Calculated properties

With a collision-limit estimate on CCSD(T)//PBE0-D3(BJ), we obtain for the gas-phase reaction Ir(EtCp)(C2H4)2 → Ir(EtCp)(C2H4) + C2H4 (remark: not checked against measurements) a log10 k∞ (s⁻¹), upper bound, 200 °C of -3.2, a log10 k∞ (s⁻¹), upper bound, 300 °C of 0.7 and a log10 k∞ (s⁻¹), upper bound, 400 °C of 3.3.
With a collision-limit estimate on ωB97M(2)//PBE0-D3(BJ), we obtain for the gas-phase reaction GeCl2(NMe3) → GeCl2 + NMe3 (remark: not checked against measurements) a log10 k∞ (s⁻¹), upper bound, 200 °C of 5.8, a log10 k∞ (s⁻¹), upper bound, 300 °C of 7.9 and a log10 k∞ (s⁻¹), upper bound, 400 °C of 9.4.
With a collision-limit estimate on ωB97M-V//PBE0-D3(BJ), we obtain for the gas-phase reaction Mo(C2H4)(CO)5 → Mo(CO)5 + C2H4 (remark: not checked against measurements) a log10 k∞ (s⁻¹), upper bound, 200 °C of 5.1, a log10 k∞ (s⁻¹), upper bound, 300 °C of 7.4 and a log10 k∞ (s⁻¹), upper bound, 400 °C of 8.9.
Calculations on the gas-phase reaction NbHCl4 → NbCl4 + H with a collision-limit estimate on PBE0-D3(BJ) (remark: not checked against measurements) yield a log10 k∞ (s⁻¹), upper bound, 200 °C of -3.4, a log10 k∞ (s⁻¹), upper bound, 300 °C of 0.1 and a log10 k∞ (s⁻¹), upper bound, 400 °C of 2.5.